## Mg2Co3Ga (R-3m), neutral Mg-on-Ga antisite, 24-atom cell
AM05 results
electronic density of states near the Fermi level (within about 0.4 eV): 0.931 states/eV per atom
spin polarization P close to the Fermi level: -56.19 %
total spin magnetic moment of the cell: 14.61 μB
maximum spin magnetic moment on a single atom: 1.302 μB

## MgBeSe2 (Cm, monoclinic), (010) surface plane, slab thickness = 9.6 Å
DFT-PBEsol results
CBM depth below vacuum: 3.4 eV